DFT results

| compound | space group | case | theory | calculated band gap [eV] |
|---|---|---|---|---|
| WCl$_{6}$ (tungsten chloride) | R$\bar{3}$, rhombohedral | under 3 GPa | HSE06+D3 | 2.5 |
| ordered SnSe$_{0.75}$Te$_{0.25}$ | Pm, monoclinic | - | evGW0@r2SCAN | 0.8 |
| CTe$_{2}$ | Cmce, orthorhombic | under 4 GPa | r2SCAN+D4 | 0.0 |
| SnGeTe$_{3}$ | P$\bar{3}$1m, trigonal | (0001) in-plane biaxial strain of -3%, no out-of-plane cell relaxation | r2SCAN+rVV10 | 0.0 |